{"formula": "C₄H₁₅B₁₁Br₆Pb", "sg": "P1̄", "xc": "rVV10", "remark": "without LO-TO splitting", "highest zone-center phonon [cm⁻¹]": 3112}